| Formula | Symmetry | Case | expt. | Method | Mean electron mass [m_e] |
|---|---|---|---|---|---|
| zinc blende indium monophosphide | - | -1.5% [001] uniaxial strain | unstrained InP (cubic, F-43m): electron mass = 0.08 m_e | PBEsol | 0.05 |
| BeS<sub>3</sub>Zn<sub>2</sub> | No. 156 | - | - | PBEsol | 0.21 |